Calculated properties

Within DFT-PBEsol, In2AlAs3 (P3m1) is found to have a crystallographic density Dx of 5.064 g/cm3, an average nearest-neighbour interatomic distance of 2.540 angstrom, a length of lattice vector a of 4.205 angstrom, a unit cell dimension c of 10.31 angstrom and an average As-site bond length (4 nearest neighbors) of 2.577 angstrom.

Within SevenNet-l3i5 (machine-learned potential), Fe2Ni5 (C2/m) is found to have a V/N of 11.0 Å^3/atom.